Formula  Space group  System  Theory  Result
fergusonite LaNbO4  C2/c  Ge substituting for Nb, 1 in 4  HSE06  substitutional energy 6.8 eV
RbICl  P-1  (100) facet, 13.7 Å slab  r²SCAN  E_vac − E_VBM 5.6 eV